Within DFT-r2SCAN, oxygen interstitial in low-density a-InGaZnO$_{4}$ with a density of 5.24 g cm⁻³ (at a site where it rests at charge 0 as a peroxide ion, with O bonded to Ga at 1.93 Å, In at 2.14 Å, and O bonded to In at 2.24 Å, Zn at 2.31 Å, In at 2.31 Å) (remark: a learned potential made the glass; not checked against measurements, and a related check on crystals missed; a single hole may be bound too weakly; one site in one model) is found to have an effective electron correlation energy (U) of -0.16 eV.